Computed values

PBEsol+DMFT predicts that Cu substituting for Mn in BaMnFeAs2 [I-4m2] (1 in 5) has a maximum PM-phase persistent d-shell moment of 3.452 Bohr magnetons and a largest instantaneous d-shell moment m_inst of 3.639 Bohr magnetons.
PET-OMat-S (machine-learned potential) predicts that V_Te^{×} (3-fold site) in tetragonal Ti4SnTe8 [I-4m2] (26-atom simulation cell, with respect to the elemental phases) has a formation energy E_f of 2.9 eV.
HSE06 hybrid DFT gives tetragonal Hf6FeNi(100) [I4/mmm] (8.9 Å thick layer) (remark: doubtful: it includes the strain energy of another functional's geometry) a surface energy σ of 1.8 J m-2.
DFT (PBEsol) predicts that monoclinic LaLuCu2O5 [Cm] has a ΔEf of -2.2 eV atom⁻¹.
HSE06 hybrid DFT gives a neutral Ar interstitial in KCu2BiCl6 [P-1] (30-atom cell) a theoretical width of the largest electronic gap close to EF of 3.098 eV and a theoretical HOMO-LUMO gap of 3.098 eV.
SOGGA predicts that orthorhombic YGe2NbO6(010) [Amm2] (9.3 Å thick layer) has an IP of 6.1 eV.
DFT-LDA gives hexagonal MgPbSSe [P-6m2] a conduction-band effective mass of 0.65 mₑ.
HSE12s gives Pd substituting for Pt in Mo5RuPtAl [Pmm2] (1 in 4) an electronic density of states near the Fermi level (within about 0.4 eV) of 0.452 states/eV per atom.
r2SCAN meta-GGA gives trigonal Li2RhO2F [P-3m1] a unit cell dimension a of 3.001 Å and a c-axis lattice parameter of 6.997 Å.
PET-OMAD-S (machine-learned potential) gives rhombohedral La3P2 [R-3m] a lowest ω_opt(Γ) (< 0 if imaginary) of 53.10 cm⁻¹.
v2-sregTM gives the (10-10) surface of Ti2NbAl3 [P-3m1] (7.8 Å film) a work function of 4.2 eV.
DFT (PBEsol) gives tetragonal Sc3PdO(100) [I4/mcm] (9.0 Å thick layer) a work function of 2.8 eV.
HISS predicts that the (100) surface of SrPt2ZnGe [I-4m2] (10.8 Å film) has a work function of 3.9 eV.
PBEsol+DMFT gives a (100)-oriented film of HfMn2P2 (~8 Å thick, indexed on the ordered crystal's axes) a maximum PM-phase persistent d-shell moment of 1.800 Bohr magnetons, a largest instantaneous d-shell moment m_inst of 2.530 Bohr magnetons and a quasiparticle mass renormalisation of 2.761.
GAM gives tetragonal Fe2PtPd [P4/mmm] (remark: doubtful: it includes the strain energy of another functional's geometry) a ΔEf of -0.1 eV atom⁻¹.
DFT (PBEsol) predicts that Br_Cl in monoclinic GdWO4Cl [C2/m] (1-in-4 replacement) has a unit cell dimension a of 10.36 Å, a lattice parameter b of 7.329 Å, a c-axis lattice parameter of 6.876 Å, an average distance from the dopant site to its 2 nearest neighbors of 2.883 Å and a ΔV_atom/V_atom of 0.583 %.
HISS predicts that tetragonal YPd5Si [P4/mmm] has an electronic density of states near the Fermi level (within about 0.4 eV) of 0.130 states/eV per atom.
DFT (PBEsol) predicts that rhombohedral PdNi3(10-10) [R-3m] (4.4 Å thick layer) has a net spin moment of 0.6 Bohr magnetons per atom.
DFT (PBEsol) gives Pb_Al in orthorhombic ordered Ga0.75Al0.25Sb [C222_1] (1-in-4 replacement) (remark: doubtful) an energy of substitution of 1.2 eV.
r2SCAN meta-GGA predicts that the (100) surface of In5As4Sb [Imm2] (4.4 Å film) has an average distance from each atom to its closest neighbor of 2.613 Å, a film thickness t from the outermost nuclear positions of 3.424 Å and a shortest interatomic distance of 2.590 Å.
DFT (PBEsol) predicts that the (010) surface of LaSbP2 [Cm] (15.9 Å film) has a conduction band minimum below the vacuum level of 4.3 eV.
TASK gives Ti_Ca in rhombohedral BaCa2Mg9 [R-3m] (25% Ti doping) an electronic density of states near the Fermi level (within about 0.4 eV) of 0.521 states/eV per atom, a spin polarization near EF of 6.03 %, a net magnetic moment of the simulation cell (spin only) of 3.742 Bohr magnetons and a maximum local spin moment of 1.892 Bohr magnetons.
DFT (PBEsol) gives Re_Al (6-fold site) in trigonal Cu2Al3 [P-3m1] (1-in-18 replacement) an electronic density of states near the Fermi level (within about 0.4 eV) of 0.326 states/eV per atom.
DFT-LDA predicts that Ag2GaAl6 [C2/m] has an electronic density of states near the Fermi level (within about 0.4 eV) of 0.405 states/eV per atom.